Computed values

Compound	Space group	Case	Theory	Remark	Result
intermetallic Co3Pt2Al	-	(110) slab, approximately 8 Å in thickness, {110}-oriented in the parent tetragonal frame, manganese in place of the outermost aluminum	DFT-HSE06	doubtful	density of electronic states g(E) within roughly 0.2 eV on either side of the Fermi level 0.336 states/eV per atom
Sr3V2O8	R-3m	-	HSE06+BSE	-	Eb^exc of the direct-exciton ground state 1.978 eV; photon energy of the first optically allowed exciton resonance 3.641 eV; BSE refractive index at 589 nm 1.974
tetragonal spinel GeCu2O4	-	Ga on the Ge site, substituted fraction x = 1/4	DFT-HSE06	doubtful: the run may have ended in a false, metastable or unconverged electronic or spin state	computed energy of the lowest unoccupied state relative to the highest occupied state 0.000 eV; net μ_spin per cell 0.000 μB; largest local magnetic moment (spin contribution) 0.714 μB
ZrTa5Mo6	Immm	(001) surface, 20.4 Å film	DFT-r2SCAN	-	γ_surf 2.86 J/m^2
vacancy-ordered double perovskite Cs2HfBr6	Fm-3m	(111) surface, 6.2 Å film	DFT (LDA)	-	computed electronic band gap 3.39 eV
intermetallic ZrCu5	#191	-	DFT-r2SCAN	-	a 4.818 Å; c-axis length 4.071 Å
CaLa2CBi	P4/mmm	neutral Bi vacancy, 30-atom cell	r2SCAN+SOC	-	density of electronic states g(E) within roughly 0.4 eV on either side of the Fermi level 0.599 states/eV per atom
zinc telluride ZnTe	#181	Sn on the Te site, substituted fraction x = 1/12	DFT-r2SCAN	doubtful	net μ_spin per cell 0.222 μB; largest local magnetic moment (spin contribution) 0.046 μB
Pb6SnSe4Te3	#8	neutral Te-on-Se antisite defect (site 2 of 4), 42-atom supercell, referenced to the pure elements	DFT-HSE06	doubtful: it includes the strain energy of another functional's geometry	formation energy 0.41 eV
titanium vanadium carbide TiVC2	#194	(11-20) surface plane, 6.0 Å slab	DFT-HSE06	doubtful: it includes the strain energy of another functional's geometry	γ_surf 3.33 J/m^2
intermetallic Ti4MoCo3(110)	#123	10.7 Å slab	DFT-r2SCAN	-	WF 4.24 eV
TiTa3Co8	P-4m2	Sc substituting for Ta (next to 12 Co and 4 Ta), 1 in 6	DFT-PBEsol	-	substitution energy E_sub -0.10 eV